crystal & symmetry & functional & remark & net spin moment [Bohr magnetons per atom] \\
\hline
BaFeO$_{6}$I & P312 & r²SCAN & not the ground state & 0.56 \\